Computed values

- FeB-type HfSi (No. 62), (100) face, 10.2 Å film: PBE (remark: doubtful: the k-mesh, or the interpolation on it, may be too coarse) density of states N(E) averaged over approximately EF ± 0.2 eV 0.502 states/eV per atom
- In, slab cut parallel to the (110) plane, about 13 Å thick, with W for the outermost In: LDA density of states N(E) averaged over approximately EF ± 0.2 eV 1.153 states/eV per atom
- Ni (No. 225), (110) face, 3.7 Å film: PBEsol density of states N(E) averaged over approximately EF ± 0.2 eV 1.847 states/eV per atom, spin polarization ratio near the Fermi energy -81.38 %, highest spin magnetic moment among all atomic sites 0.814 μB
- indium lithium oxide (InLiO) (No. 123), (110) face, 8.3 Å film: PBE density of states N(E) averaged over approximately EF ± 0.2 eV 0.171 states/eV per atom
- MnFe intermetallic (No. 123): LDA (remark: doubtful) density of states N(E) averaged over approximately EF ± 0.2 eV 1.502 states/eV per atom, mean Fermi velocity ⟨vF⟩ 3.253 10⁵ m/s
- body-centered cubic Nb, (001) face, 4.9 Å film: PBEsol density of states N(E) averaged over approximately EF ± 0.2 eV 0.922 states/eV per atom
- Ta3Ge5Si (C2), (001) surface, 13.5 Å film: r²SCAN density of states N(E) averaged over approximately EF ± 0.2 eV 0.496 states/eV per atom
- TiNiCuZn (P4mm), (110) surface, 4.3 Å film: PBE density of states N(E) averaged over approximately EF ± 0.2 eV 0.997 states/eV per atom